Simulation summary

B2 CoGa (Pm-3m), Ag substituting for Ga, 1 in 16 by DFT (r2SCAN) => density of electronic states g(E) within roughly 0.4 eV on either side of the Fermi level 0.516 states/eV per atom